Simulation summary

Within PBEsol, Y2Co3RuGe4 [P-4m2] is found to have a volume of 16 Å³/atom.
A sheet of TaS2 (two layers, parallel, S over S) was studied in LDA, where its density of states within about 0.2 eV of the Fermi level equals 0.783 states/eV per atom.
Within r²SCAN, Ga4Se4TeS [No. 44] (periodic 1/1 multilayer) is found to have a hole mass (harmonic mean over directions) of 0.499 m_e and a median energy of the optical transitions of 5.597 eV.
Within RPA@PBEsol, Mo2CoPt [I4/mmm] (remark: doubtful: it includes the strain energy of another functional's geometry) is found to have a formation energy of -0.1 eV/atom.